When a Pt atom (bonded to 1 O at 2.00 Å and 9 Pt at 2.70 to 2.96 Å; bonded to the added O; in the electrode's outer plane) at interstitial O (1.9 Å into the monoclinic HfO2(010) from the electrode's outer plane) in a stack of monoclinic HfO₂(010) sandwiched between Pt(111) electrodes is calculated with PBEsol ΔSCF on r2SCAN geometries (remark: atoms' shifts narrowly missed their lab check; one small model of the interface), the Pt 4f binding energy shift with respect to the average peak position within the electrode without the defect is 0.42 eV, the Pt 4f core-level shift in the initial-state approximation, relative to the average for atoms inside the electrode in the absence of the defect is 0.28 eV and the ΔEB(Pt 4f), final-state component, with zero at the mean line inside the electrode of the defect-free stack is 0.14 eV.